DFT results

crystal, symmetry, case, functional, remark, energy measured from that of the C2/m ordering with an unlike-pair fraction of 50% [meV/atom]
Mg2O3Zn, "C2/m, No. 12", "C2/m-type order, 44% pairs of dissimilar atoms", rigid-ion Morse (force field), -, -0.545
AlN3Sc2, "C2/m, No. 12", -, PET-MAD-S 1.6 (machine-learned potential), -, -53.12
Pt3S2Se4, Cm, -, optB88-vdW, doubtful: it includes the strain energy of another functional's geometry, 1.550
C3Nb4Ta2, "Cm, No. 8", -, DFT-r2SCAN, doubtful: it includes the strain energy of another functional's geometry, -0.484